Within SevenNet-l3i5 (machine-learned potential), Al$_{7}$Co$_{5}$Cu$_{2}$ (#123) is found to have an incompressibility of 161 GPa.
Within optPBE-vdW, the (110) surface of B2 CuGd (9.7 Å slab) is found to have a density of states within about 0.2 eV of the Fermi energy of 1.252 states/eV per atom, an electron spin polarization in an energy window around E$_{F}$ of -26.98 % and a highest spin moment of any atom of 6.794 μ_B.
S substituting for O (next to 6 Ba) in Ba$_{3}$NiO$_{5}$ (#140) (1-in-20 replacement) was studied in r²SCAN (remark: doubtful), where its ΔE$_{sub}$ equals 2.0 eV.
CuH$_{6}$IrK$_{2}$ (#164) was studied in r2SCAN+D3(BJ), where its formation enthalpy equals -0.4 eV per atom.
The (010) surface of Al$_{2}$MoTi (#44) (8.4 Å slab) was studied in r2SCAN+D3(BJ)-ATM, where its surface energy equals 2.2 J m-2.
Within BLYP, HfNb$_{2}$Sn$_{2}$Zr (#107) is found to have a density of states within about 0.2 eV of the Fermi energy of 0.577 states/eV per atom.
Zn substituting for Al (next to 1 Ag, 6 Al and 5 Cu) in Ag$_{3}$Al$_{5}$Cu$_{2}$ (#8) (1-in-15 replacement) was studied in MACE-MPA-0 (machine-learned potential), where its ΔE$_{sub}$ equals 0.0 eV.
BrCl$_{3}$Co$_{4}$Se$_{4}$ (#1) was studied in r2SCAN+rVV10, where its shear modulus (VRH average) equals 21.93 GPa, its isotropic Young's modulus in the Voigt–Reuss–Hill (VRH) scheme equals 55.32 GPa, its ΔE$_{mix}$ vs. C2/m CoSeBr and C2/m CoSeCl equals 1.866 meV atom⁻¹ and its Poisson's ratio from the Hill-averaged bulk and shear moduli equals 0.262.
Within WC, the (11-20) surface of CTaTi (#156) (7.6 Å slab) is found to have a computed band-gap energy of 0.0 eV.
Within r²SCAN, a neutral missing S atom (site 1 of 3) in Pb$_{8}$S$_{5}$Se$_{3}$ (#2) (32-atom supercell, referenced to the pure elements) (remark: doubtful) is found to have a defect formation energy of 2.5 eV.
Within r²SCAN, the (010) surface of N$_{6}$ScY$_{5}$ (#12) (15.3 Å slab) is found to have a CBM depth below vacuum of 2.2 eV.
KLiNb$_{2}$O$_{6}$ (#146) was studied in GGA-PBEsol, where its density equals 3.635 g/cm³, its average nearest-neighbor distance equals 1.980 angstrom, its lattice constant a equals 5.301 angstrom, its cell length c equals 18.46 angstrom, its mean nearest-neighbour (NN) distance of lithium for a coordination number of 6 equals 2.466 angstrom and its mean nearest-neighbour (NN) distance of potassium for a coordination number of 6 equals 2.734 angstrom.
Ba3Ca (P4/mmm) was studied in r2SCAN+SOC, where its density of states within about 0.2 eV of the Fermi energy equals 1.446 states/eV per atom.
Within r²SCAN, a neutral missing O atom in beryllium oxide (#223) (48-atom supercell, O-rich conditions) is found to have a defect formation energy of 7.4 eV.
Within r²SCAN, AlAs$_{2}$In$_{2}$Sb (#119) is found to have a formation enthalpy of -0.4 eV per atom.
Within r²SCAN, Al$_{5}$Sb$_{3}$Se$_{3}$ (#25) is found to have a formation enthalpy of -0.6 eV per atom.